First-principles data

When Mn6ZnGaN2 (space group Fm-3m) is calculated with DFT-PBEsol, the density of states within about 0.4 eV of the Fermi level is 0.841 states/eV per atom, the spin polarisation near the Fermi level is -15.05 %, the largest spin moment on one atom is 1.217 μB and the energy of mixing from Mn3GaN and Mn3ZnN in the Pm-3m structure is -3.390 meV/atom.

When rhombohedral ordered Zr0.6Ti0.4N (space group R-3m) is calculated with WC, the density of states within about 0.4 eV of the Fermi level is 0.375 states/eV per atom.

When a neutral Ni-on-As antisite in nickeline (NiAs) (space group P63/mmc) (32-atom cell) is calculated with DFT-PBE, the density of states within about 0.4 eV of the Fermi level is 0.638 states/eV per atom.

We ran DFT (LDA) on a P_Ge center in monoclinic ordered Si1.5Ge0.5C (space group P2_1) (1 out of 4) and found that its density of states within about 0.4 eV of the Fermi level is 0.174 states/eV per atom.

When monoclinic Mo2RuIrO8 (space group P2/m) is calculated with MS2, the density of states within about 0.4 eV of the Fermi level is 0.501 states/eV per atom.

When an O_C center in hexagonal MgZrInC (space group P-6m2) (1 out of 8) is calculated with DFT (LDA) (remark: doubtful: the cell isn't fully relaxed), the density of states within about 0.4 eV of the Fermi level is 0.278 states/eV per atom.

We ran revPBE on a C_B center (site 3 of 3) in orthorhombic V2B3 (space group Cmcm) (8.33% C substitution) and found that its density of states within about 0.4 eV of the Fermi level is 0.439 states/eV per atom.

When cubic CuMg (space group Pm-3m) is calculated with DFT (r2SCAN), the density of states within about 0.4 eV of the Fermi level is 0.276 states/eV per atom.

We ran DFT (LDA) on a H_C center (site 5 of 5) in trigonal C5Si7 (space group P3m1) (20% H substitution) and found that its density of states within about 0.4 eV of the Fermi level is 0.120 states/eV per atom.

When Al substituting for Cd (next to 6 S) in Cd4S3Te (space group R-3m) (1 in 16) is calculated with DFT (r2SCAN), the density of states within about 0.4 eV of the Fermi level is 0.095 states/eV per atom.

When trigonal CaInAl2As (space group P3m1) is calculated with DFT (LDA), the density of states within about 0.4 eV of the Fermi level is 0.368 states/eV per atom.

We ran DFT (r2SCAN) on monoclinic HfTiSi2Ge2 (space group P2) and found that its density of states within about 0.4 eV of the Fermi level is 0.320 states/eV per atom.

We ran DFT-PBEsol on a neutral V_C center in trigonal Ti2NbCN2 (space group P3m1) (24-atom supercell) and found that its density of states within about 0.4 eV of the Fermi level is 0.425 states/eV per atom.

When rhombohedral Ni3CuAl4 (space group R-3m) is calculated with MS2, the density of states within about 0.4 eV of the Fermi level is 0.326 states/eV per atom.

When monoclinic ordered Sr0.5Ca0.5Si2 (space group P2/c) is calculated with DFT (r2SCAN) (remark: doubtful), the density of states within about 0.4 eV of the Fermi level is 0.263 states/eV per atom.

We ran optB88-vdW on HfZr2MoB8 (space group Pmmm) and found that its density of states within about 0.4 eV of the Fermi level is 0.246 states/eV per atom.

When a neutral V_Rb center in tetragonal RbWN2F (space group P4/mmm) (30-atom supercell) is calculated with DFT-PBE (remark: doubtful: the average over energy may be far from the value at the Fermi level itself, and can even change the other way), the density of states within about 0.4 eV of the Fermi level is 0.365 states/eV per atom.

We ran DFT (LDA) on the (11-20) surface of hexagonal manganese telluride (MnTe) (space group P6_3/mmc) (8.3 Å slab) (remark: not the ground state) and found that its density of states within about 0.4 eV of the Fermi level is 1.100 states/eV per atom, its spin polarisation near the Fermi level is -29.16 % and its largest spin moment on one atom is 3.488 μB.

When tetragonal LaBC (space group I4mm) is calculated with DFT-PBEsol, the density of states within about 0.4 eV of the Fermi level is 0.474 states/eV per atom.

We ran DFT (LDA) on Nb substituting for Hf in HfMoN2 (space group P-6m2) (1 in 9) and found that its density of states within about 0.4 eV of the Fermi level is 0.312 states/eV per atom.

When a neutral Hf vacancy (next to 4 C and 2 N) in Hf4C3N (space group Pm-3m) (32-atom cell) is calculated with SCAN, the density of states within about 0.4 eV of the Fermi level is 0.167 states/eV per atom.

We ran DFT-PBEsol on a neutral Ge_Pt center (next to 4 Ge and 2 Si) in tetragonal ordered PtGe0.5Si0.5 (space group P4mm) (32-atom supercell) and found that its density of states within about 0.4 eV of the Fermi level is 0.309 states/eV per atom.

When a Bi_Hf center in trigonal Hf2CN (space group P-3m1) (1 out of 18) is calculated with DFT-PBEsol, the density of states within about 0.4 eV of the Fermi level is 0.306 states/eV per atom.

We ran DFT (LDA) on a S_N center in cubic zirconium nitride (1 out of 16) and found that its density of states within about 0.4 eV of the Fermi level is 0.318 states/eV per atom.